Simulation summary

At the r2SCAN meta-GGA level, the (100) face of Hg3STe2 (I-4m2) (film 4.5 angstroms in thickness) shows a mean distance to the nearest neighbour of 2.633 Å, a distance between the film's outermost nuclei of 3.514 Å and a shortest distance between two atoms of 2.474 Å.

According to r2SCAN meta-GGA, the (100) face of V3B2 (P4/mbm) (film 8.5 angstroms in thickness) has a mean distance to the nearest neighbour of 2.030 Å, a distance between the film's outermost nuclei of 7.445 Å and a shortest distance between two atoms of 1.727 Å.

At the r2SCAN meta-GGA level, the (110) face of NiPt2Co2Fe5 (P4mm) (film 7.6 angstroms in thickness) shows a mean distance to the nearest neighbour of 2.459 Å, a distance between the film's outermost nuclei of 6.216 Å and a shortest distance between two atoms of 2.320 Å.

According to r2SCAN meta-GGA, the (110) surface of NbIrCuAl (F-43m) (4.3 Å film) has a mean distance to the nearest neighbour of 2.517 Å, a distance between the film's outermost nuclei of 2.313 Å and a shortest distance between two atoms of 2.487 Å.

At the r2SCAN meta-GGA level, the (0001) surface of VPt3 (P63/mmc) (4.5 Å film) shows a mean distance to the nearest neighbour of 2.571 Å, a distance between the film's outermost nuclei of 2.351 Å and a shortest distance between two atoms of 2.571 Å.

According to DFT (PBEsol), the (110) face of CoTi4Zr (P4/mmm) (film 4.2 angstroms in thickness) has a mean distance to the nearest neighbour of 2.522 Å, a distance between the film's outermost nuclei of 2.091 Å and a shortest distance between two atoms of 2.311 Å.

According to HSE06 hybrid DFT, the (001) face of Au2RbPSe4 (I222) (film 13.1 angstroms in thickness) has a mean distance to the nearest neighbour of 2.455 Å, a distance between the film's outermost nuclei of 12.04 Å and a shortest distance between two atoms of 2.225 Å.

According to r2SCAN meta-GGA, the (10-10) face of Cu4Ca2SiGe (P-3m1) (film 10.6 angstroms in thickness) has a mean distance to the nearest neighbour of 2.510 Å, a distance between the film's outermost nuclei of 9.258 Å and a shortest distance between two atoms of 2.336 Å.

According to HSE06 hybrid DFT, the (010) face of CaRbBrI2 (P21/m) (film 9.2 angstroms in thickness) has a mean distance to the nearest neighbour of 3.048 Å, a distance between the film's outermost nuclei of 9.049 Å and a shortest distance between two atoms of 2.742 Å.

According to r2SCAN meta-GGA, the (100) surface of In2BSb3 (I-4m2) (8.5 Å film) has a mean distance to the nearest neighbour of 2.566 Å, a distance between the film's outermost nuclei of 6.902 Å and a shortest distance between two atoms of 2.256 Å.

According to HSE06 hybrid DFT, the (010) surface of GaAl4P2Sb3 (Cm) (6.2 Å film) has a mean distance to the nearest neighbour of 2.464 Å, a distance between the film's outermost nuclei of 4.897 Å and a shortest distance between two atoms of 2.319 Å.

At the r2SCAN+D3(BJ) level, a sheet of Pt2VS4Te2 (C2/m) (1L nanosheet) shows a mean distance to the nearest neighbour of 2.454 Å, a height between the outermost atoms of 3.600 Å, a lattice constant a of 3.527 Å and a lattice constant b of 18.66 Å.

According to HSE06 hybrid DFT, the (001) face of ZnTlCl3 (C2/m) (film 14.6 angstroms in thickness) has a mean distance to the nearest neighbour of 2.439 Å and a shortest distance between two atoms of 2.217 Å.

At the r2SCAN meta-GGA level, the (100) surface of TiZnBi (I4/mmm) (12.5 Å film) shows a mean distance to the nearest neighbour of 2.812 Å, a distance between the film's outermost nuclei of 10.89 Å and a shortest distance between two atoms of 2.690 Å.

According to DFT (PBEsol), the (100) surface of VPd5Au2 (I4/mmm) (3.9 Å film) has a mean distance to the nearest neighbour of 2.532 Å, a distance between the film's outermost nuclei of 3.046 Å and a shortest distance between two atoms of 2.354 Å.

According to r2SCAN meta-GGA, the (110) face of WTaGe2Si2 (P4/mmm) (film 11.6 angstroms in thickness) has a mean distance to the nearest neighbour of 2.587 Å, a distance between the film's outermost nuclei of 9.717 Å and a shortest distance between two atoms of 2.435 Å.

According to r2SCAN meta-GGA, the (110) surface of B2 ScZn (Pm-3m) (11.7 Å film) has a mean distance to the nearest neighbour of 2.852 Å, a distance between the film's outermost nuclei of 9.414 Å and a shortest distance between two atoms of 2.833 Å.

At the r2SCAN meta-GGA level, the (110) surface of Y3PdCu2 (P4/mmm) (7.3 Å film) shows a mean distance to the nearest neighbour of 2.917 Å, a distance between the film's outermost nuclei of 4.949 Å and a shortest distance between two atoms of 2.821 Å.

According to r2SCAN meta-GGA, the (001) face of Ni7Nb2 (C2/m) (film 5.9 angstroms in thickness) has a mean distance to the nearest neighbour of 2.428 Å, a distance between the film's outermost nuclei of 4.047 Å and a shortest distance between two atoms of 2.269 Å.

According to r2SCAN meta-GGA, the (010) face of BaCs2I4 (C2/m) (film 7.6 angstroms in thickness) has a mean distance to the nearest neighbour of 3.495 Å, a distance between the film's outermost nuclei of 5.845 Å and a shortest distance between two atoms of 3.313 Å.

At the r2SCAN meta-GGA level, the (101) surface of Ca5Au4Ge (P4/mmm) (10.4 Å film) shows a mean distance to the nearest neighbour of 3.003 Å, a distance between the film's outermost nuclei of 9.835 Å and a shortest distance between two atoms of 2.904 Å.

According to r2SCAN meta-GGA, the (10-10) face of ZnZr6Sb2 (P-62m) (film 19.8 angstroms in thickness) has a mean distance to the nearest neighbour of 2.852 Å, a distance between the film's outermost nuclei of 18.03 Å and a shortest distance between two atoms of 2.680 Å.

According to r2SCAN meta-GGA, the (010) face of In2Pd (Fddd) (film 9.8 angstroms in thickness) has a mean distance to the nearest neighbour of 2.709 Å, a distance between the film's outermost nuclei of 9.161 Å and a shortest distance between two atoms of 2.626 Å.

According to r2SCAN meta-GGA, the (0001) face of Fe3Mn (P63/mmc) (film 9.7 angstroms in thickness) has a mean distance to the nearest neighbour of 2.519 Å, a distance between the film's outermost nuclei of 9.011 Å and a shortest distance between two atoms of 2.430 Å.

At the r2SCAN meta-GGA level, the (100) face of InCu2Sc2 (P4/mbm) (film 14.3 angstroms in thickness) shows a mean distance to the nearest neighbour of 2.636 Å, a distance between the film's outermost nuclei of 12.83 Å and a shortest distance between two atoms of 2.484 Å.

At the HSE06+D3 level, a sheet of Li2TeCl6 (P-31m) (3-layer) shows a mean distance to the nearest neighbour of 2.527 Å, a height between the outermost atoms of 14.84 Å and a mean spacing of the layers of 5.995 Å.

At the r2SCAN meta-GGA level, the (010) face of AgRuO4 (P-1) (film 9.6 angstroms in thickness) shows a mean distance to the nearest neighbour of 1.804 Å, a distance between the film's outermost nuclei of 8.617 Å and a shortest distance between two atoms of 1.401 Å.

According to r2SCAN meta-GGA, the (11-20) face of W2Zr2C3 (R-3m) (film 6.3 angstroms in thickness) has a mean distance to the nearest neighbour of 2.102 Å, a distance between the film's outermost nuclei of 4.831 Å and a shortest distance between two atoms of 1.940 Å.

At the r2SCAN meta-GGA level, the (100) face of NbSr2O4 (I4/mmm) (film 6.0 angstroms in thickness) shows a mean distance to the nearest neighbour of 2.118 Å, a distance between the film's outermost nuclei of 4.055 Å and a shortest distance between two atoms of 1.940 Å.

At the HSE06 hybrid DFT level, the (010) face of GaIn4PAs4 (Cm) (film 6.3 angstroms in thickness) shows a mean distance to the nearest neighbour of 2.528 Å, a distance between the film's outermost nuclei of 4.834 Å and a shortest distance between two atoms of 2.331 Å.

According to r2SCAN meta-GGA, the (001) face of plutonium (Fddd) (film 10.5 angstroms in thickness) has a mean distance to the nearest neighbour of 2.310 Å, a distance between the film's outermost nuclei of 8.354 Å and a shortest distance between two atoms of 2.286 Å.

At the DFT (PBEsol) level, the (11-20) face of Mn6CN2 (P-31m) (film 7.1 angstroms in thickness) shows a mean distance to the nearest neighbour of 1.889 Å, a distance between the film's outermost nuclei of 5.955 Å and a shortest distance between two atoms of 1.869 Å.